We ran r2SCANh on trigonal Ga₂NAs in P3m1, #156 and found that its calculated band gap E_g is 0.00 eV.
When tetragonal CsRbAu₂ in P4/mmm, #123 is calculated with PBE0, the calculated band gap E_g is 1.49 eV.
When trigonal NaInSe₂ in P3̄m1, #164 is calculated with DSH, the calculated band gap E_g is 2.27 eV.
We ran HSE06 on orthorhombic NaSrZnAs in Imm2, #44 and found that its calculated band gap E_g is 0.67 eV.
We ran HSE06 on triclinic HfAu₄Zn in P1̄, #2 and found that its calculated band gap E_g is 0.00 eV.
In the lab, unstrained ZrPd2Al (Heusler, Fm-3m) shows a band gap of 0 eV (a metal, no gap). When Heusler ZrPd2Al in Fm-3m (+3% biaxial strain in the (001) plane) is calculated with PBEsol, the calculated band gap E_g is 0.00 eV.
When tetragonal K₂CdSiSe₄ in I4̄2m, #121 (with the lattice vectors of Ag₂CdSiSe₄) is calculated with LMBJ, the calculated band gap E_g is 2.61 eV.
We ran HSE12s on trigonal KLiBe₂Sb₂ in P3̄m1, #164 and found that its calculated band gap E_g is 1.49 eV.
When tetragonal TiRhPtAl in I4̄m2, #119 (with the lattice vectors of TiCoPtAl) is calculated with HSE06, the calculated band gap E_g is 0.00 eV.
We ran HSE06 on rhombohedral Pt₂Cu₃ in R3̄m, #166 and found that its calculated band gap E_g is 0.00 eV.
When cubic Rb₂NaMgF₆ in Fm3̄m, #225 is calculated with HSE06, the calculated band gap E_g is 0.00 eV.
When AsH in Cm is calculated with rev-vdW-DF2 (remark: doubtful), the calculated band gap E_g is 0.31 eV.
We ran r2SCAN on tetragonal Nb₄N₅ in I4/m, #87 ((001)-plane biaxial strain: -0.8%) and found that its calculated band gap E_g is 0.00 eV.
We ran LDA on rhombohedral copper chromium diselenide (CuCrSe₂) in R3m, #160 (at 15 GPa) and found that its calculated band gap E_g is 0.00 eV.
When orthorhombic Au₂GeSSe₂ in Imm2, #44 is calculated with HSEsol, the calculated band gap E_g is 0.00 eV.
We ran HSE12 on rhombohedral InCu₂Sn₄ in R3̄m, #166 ((112̄0)-plane biaxial strain: +2%) and found that its calculated band gap E_g is 0.00 eV.
We ran HSE06 on TaNi3 in Pm-3n and found that its calculated band gap E_g is 0.00 eV.
When orthorhombic TaNbWSi₆ in Fmm2, #42 is calculated with PBEsol, the calculated band gap E_g is 0.00 eV.
We ran HSE06 on Mg4CuTl in I422 and found that its calculated band gap E_g is 0.00 eV.
When orthorhombic ZrV₂GaN in Cmcm, #63 is calculated with optPBE-vdW, the calculated band gap E_g is 0.00 eV.
We ran HSE06 on monoclinic Sr₂CaPbTe₄ in P2/m, #10 (uniaxially strained by +0.5% along [001]) and found that its calculated band gap E_g is 2.77 eV.
When tetragonal YPd₆Sb in P4/mmm, #123 is calculated with HISS, the calculated band gap E_g is 0.00 eV.
We ran HSE06 on trigonal MgCd₃S₃Se in P3m1, #156 (at 2 GPa) and found that its calculated band gap E_g is 2.08 eV.
When trigonal In₂GaTe₃ in P3̄m1, #164 ((0001)-plane biaxial strain: -2%) is calculated with HSE06, the calculated band gap E_g is 0.00 eV.
We ran BLYP+D3(BJ) on tetragonal Mg₂TeSe in P4/mmm, #123 and found that its calculated band gap E_g is 0.82 eV.
When trigonal NaBaLaBr₆ in P3, #143 is calculated with HSE06, the calculated band gap E_g is 5.15 eV.
When triclinic NbTe₂Br₂ in P1̄, #2 is calculated with r2SCAN+D3(BJ)-ATM, the calculated band gap E_g is 0.65 eV.
We ran r2SCANh on triclinic GaBrI₂ in P1̄, #2 (at 4 GPa) and found that its calculated band gap E_g is 2.43 eV.
We ran evGW@r2SCAN on rhombohedral PbCaS₂ in R3̄m, #166 and found that its calculated band gap E_g is 2.85 eV.
When MgZn3Se3Te in Amm2 (+3% biaxial strain in the (001) plane) is calculated with r2SCAN+SOC, the calculated band gap E_g is 1.53 eV.
When orthorhombic InGaAl₂Sb₄ in Amm2, #38 is calculated with PBEsol (remark: doubtful: the gap is so narrow that the bands may be crossed or inverted), the calculated band gap E_g is 0.13 eV.
We ran vdW-DF3-opt1 on monoclinic Bi₃SbO₄F₄ in Cm, #8 and found that its calculated band gap E_g is 3.06 eV.